According to DFT (PBEsol), rock salt KI (ε_[110] = -1.5%, uniaxial) has a static permittivity of 5.4. When unstrained KI (NaCl structure, Fm-3m) is measured, the static permittivity is 4.94.

At the r²SCAN+D3(BJ) level, BaS$_{2}$ (Cmmm) shows an energy relative to the I4/mmm structure of 15.38 meV/atom.

At the PET-MAD-S 1.6 (machine-learned potential) level, MgCd$_{4}$O$_{5}$ (P6$_{3}$mc) (+3.6% [11$\bar{2}$0]/[0001] shear strain) shows an energy relative to the unstrained cell of 1.048 meV/atom and a shear stress of 0.614 GPa.

According to DFT (r2SCAN), BaCaTi$_{2}$O$_{6}$ (P4/mmm) (ε_[110] = -0.5%, uniaxial) (remark: doubtful) has a hole mass (harmonic mean over directions) of 1.224 m_e.

At the DFT (PBEsol) level, Sn2ZrHfO6 (Pmm2) shows a calculated band gap of 1.27 eV.

According to DFT (PBE), In$_{4}$PAsSb$_{2}$ (R3m) (under biaxial strain of -1.5% in the (0001) plane) has a volume of 31.5 Å³ per atom.

According to DFT (PBEsol), HfWTi$_{3}$C$_{5}$ (R3m) has a volume of 10.4 Å³ per atom.

According to DFT (r2SCAN), CrNiTe$_{2}$ (P$\bar{3}$m1) (ε_[11$\bar{2}$0] = +3%, uniaxial) (remark: doubtful) has a net moment of 0.59 μB per atom.

At the DFT (PBE) level, PtCuSn$_{2}$ (Pnnm) ((001)-plane biaxial strain: +3%, cell clamped out of plane) shows a mean distance to the nearest neighbour of 2.748 Å, a shortest distance from Pt to its first shell of neighbours of 2.727 Å and a longest distance from Pt to its first shell of neighbours of 2.812 Å.

According to DFT (PBE), epsilon-Ag$_{3}$Sn (ε_[001] = -0.8%, uniaxial) has a density of states within about 0.2 eV of the Fermi level of 0.282 states/eV per atom, an energy relative to the unstrained cell of 0.094 meV/atom and a uniaxial stress, positive in tension of -0.408 GPa.

At the DFT (PBEsol) level, BaAl2SnO6 (I-42m) shows a hole mass (harmonic mean over directions) of 0.969 m_e.

At the DFT (PBEsol) level, TlVCGe (R3m) shows a density of 7.213 g/cm³, a mean distance to the nearest neighbour of 2.079 Å, a lattice constant a of 3.832 Å, a lattice constant c of 18.46 Å and a mean distance from the Tl site to its 3 nearest neighbours of 2.312 Å.

According to PBE+D3(BJ), In$_{2}$BSb$_{3}$ (Imm2) (ε_[001] = -1.2%, uniaxial) has a density of states within about 0.2 eV of the Fermi level of 0.082 states/eV per atom, an energy relative to the unstrained cell of 0.695 meV/atom and a uniaxial stress, positive in tension of -0.670 GPa.

At the BLYP level, LiScSTe (Pmm2) (-3% biaxial strain in the (001) plane) shows a volume of 23.2 Å³ per atom.

According to DFT (r2SCAN), L11 PtCu (R$\bar{3}$m) (under biaxial strain of +1% in the (0001) plane) has a volume of 13.8 Å³ per atom.

At the DFT (PBE) level, TeMoO$_{6}$ (Amm2) (remark: doubtful: it includes the strain energy of another functional's geometry) shows an energy of formation of -0.92 eV per atom.

According to DFT (PBEsol), ScAg (P4/nmm) (remark: without LO-TO splitting) has a top optical phonon of 210 cm⁻¹.

According to GLLB-SC, HfZrSe$_{4}$ (P2$_{1}$/m) (ε_[100] = -1%, uniaxial) has a mean electron mass of 0.39 electron masses.

At the DFT (PBE) level, CoNi$_{3}$Ag$_{2}$Sn$_{2}$ (Pm) shows a mean distance from the Co site to its 12 nearest neighbours of 2.733 Å.

At the DFT (PBE) level, TiSiC$_{2}$ (P3m1) (-2.4% uniaxial deformation along [1$\bar{1}$00], cell otherwise fixed) shows a mean distance to the nearest neighbour of 1.923 Å, a shortest distance from Ti to its first shell of neighbours of 1.974 Å and a longest distance from Ti to its first shell of neighbours of 2.087 Å.

At the DFT (PBE) level, a freestanding sheet of ZnAl$_{2}$S$_{4}$ shows a lowest optical phonon at the zone centre (negative if imaginary) of 46.35 cm⁻¹.

According to DFT (PBEsol), Cu has an elastic constant C44 of 96.44 GPa. Measurements on it find a C44 of 75.4 GPa (single crystal, 298 K, adiabatic).

At the PBE+D3(BJ) level, Al2CO (F-43m) shows a calculated band gap of 0.00 eV.

According to DFT (r2SCAN), BiP3Se2Te4 (Imm2) (at 2 GPa) has a lattice constant a of 3.996 Å, a lattice constant b of 5.853 Å, a lattice constant c of 21.10 Å, a density of 6.531 g/cm³, a mean distance to the nearest neighbour of 2.781 Å and a shortest distance from Se to its first shell of neighbours of 2.824 Å.

According to DFT (PBE), Ni2Cu3Co3 (P-6m2) has a net moment of 0.80 μB per atom.

At the LAK level, SnGeSi$_{2}$O$_{8}$ (Cmm2) (under biaxial strain of -1% in the (001) plane) shows a volume of 9.2 Å³ per atom.

At the DFT (PBEsol) level, PtBi$_{2}$ (P$\bar{3}$m1) (input structure in space group C2/m) (remark: doubtful: it includes the strain energy of another functional's geometry) shows an energy relative to the Pa-3 structure of 38.61 meV/atom.

At the DFT (PBEsol) level, AgScBi$_{2}$O$_{7}$ (I$\bar{4}$m2) (pressurized to 2.5 GPa) shows a volume of 14.7 Å³ per atom.

At the DFT (PBE) level, SrCaRu$_{2}$O$_{6}$ (I$\bar{4}$2m) shows a net moment of 0.38 μB per atom.

At the HSE06@PBE level, HfGeO4 (I-4m2) shows a calculated band gap of 4.94 eV.

At the DFT (r2SCAN) level, GeSiO$_{4}$ (C2) (ε_[100] = +2.4%, uniaxial) shows a calculated smallest direct gap of 4.317 eV.

According to EAM (force field), L12 Fe$_{3}$Al has a lowest optical phonon at the zone centre (negative if imaginary) of 153.0 cm⁻¹.